TiN [Fm$\bar{3}$m], cleavage through a sheet of O on N sites in the (100) plane, 1 O per 4 primitive 2D cells (2.79 nm⁻²), neutral cell, cleavage plane between layers 2.12 Å apart, both faces expose Ti and N by PBEsol on rescaled r²SCAN geometries (remark: not checked against measurements) => change in work of separation per O solute atom vs. the undoped crystal, without surface relaxation -0.33 eV, maximum traction under rigid separation (estimated at the r2SCAN peak-traction opening) 32.3 GPa, peak traction change Δσ$_{max}$/σ$_{max}$,0 relative to the pure crystal (estimated at the r²SCAN peak opening) -3.6 %